DFT results

amorphous InGaZnO4 of low density (5.53 g/cm³), In atom (bonded to 6 O at 2.05 to 2.32 Å), defect-free, quenched sample 3 / HSE06 on r2SCAN geometries (remark: such values missed their lab check, which had only other elements; a learned potential made the glass) / quadrupole coupling constant C_Q of ¹¹⁵In 237 MHz